Computed values

silicon (Si), interstitial osmium, charge -1, spin 1/2, about D2d symmetry, nucleus: Si with 4 Si at 2.35 to 2.36 Å, 4.48 Å from the atom with the most spin, mean of 4 alike
functional: DD-PBE0 on HSE06 geometries
remark: the isotropic part lacks core polarization
Si-29 contact hyperfine constant: 2.77 MHz
A_dip(²⁹Si) (A∥ = A_iso + 2A_dip): -0.12 MHz